First-principles data

## C1 Fe2, slab model of the (010) surface, approximately 10 Å thick, with Mn on the outermost Fe sites
PBEsol results
electron work function: 4.6 eV

## Hf2 N4 Nb1 Zr1 in #187, (11-20) surface plane, t_film = 6.2 Å
r²SCAN+SOC results
electron work function: 4.0 eV

## Ca2 In1 Pt2 in #15, (100) surface plane, t_film = 4.8 Å
HSE06 results
electron work function: 3.0 eV

## UFeSi in Pnma, (010) surface, 3.8 Å film
PBEsol results
electron work function: 4.3 eV

## Ca3 Ga3 Ge2 Rh1 in #189, (10-10) surface plane, t_film = 11.9 Å
PBEsol results
electron work function: 3.0 eV

## C2 Ta1 W1, slab model of the (11-20) surface, approximately 7 Å thick, with Mo on the outermost Ta sites
HSE06 results
electron work function: 4.5 eV

## Al1 Co5 in #189, (10-10) surface plane, t_film = 7.4 Å
HSE06 results
remark: doubtful: the cells may be in different spin or electronic states, so their differences needn't come from the stated change
electron work function: 4.4 eV

## Mo5 Nb1 W4 in #123, (101) surface plane, t_film = 9.3 Å
LDA results
electron work function: 4.2 eV